{"formula": "GaZrF7", "sg": "No. 14", "xc": "DFT (r2SCAN)", "mass density [g/cm^3]": 4.44, "formation energy with respect to competing phases [meV/atom]": 6, "cohesive energy of the solid [eV/atom]": 5.16}